CsYTeSe (R3m); HSE06; calculated least direct gap: 2.56 eV; calculated band gap with spin-orbit coupling: 1.93 eV; calculated least direct gap with spin-orbit coupling: 2.29 eV
RhPS (#29); r2SCAN; gap slope with pressure: 22.2 meV/GPa; calculated gap slope with log volume: -3.78 eV; calculated least direct gap slope with log volume: -2.71 eV; hydrostatic bulk modulus: 170 GPa
Na2US3 (C2/m); r2SCAN; sizes of spin moments (with spin-orbit coupling, U): 1.79 μB; net spin moment (with spin-orbit coupling): 1.88 μB per formula unit
Na2Li2PaS4 (#12); HSE06; calculated band gap: 2.23 eV
BiScNbO6 (#102); r2SCAN; electrons per atom (filled shells, Bi 6s): 1.4; band centre from the Fermi level (filled shells, Bi 6s): -8.58 eV; electrons per atom (filled shells, Bi 6p): 1.1; band centre from the Fermi level (filled shells, Bi 6p): -4.97 eV; electrons per atom (filled shells, Sc 3d): 1.1; band centre from the Fermi level (filled shells, Sc 3d): -3.72 eV
Mn2Au8Al (#12); r2SCAN; formation energy: -0.23 eV/atom
BaRu2Xe5F22 (Fmmm); r2SCAN; mean Bader charge (Ba): 1.82 e; mean Bader charge (Ru): 2.54 e; mean Bader charge (Xe): 1.26 e; mean Bader charge (F): -0.60 e
RbNaOsF6 (P312); r2SCAN; distance to the valence top of the other spin: 0.62 eV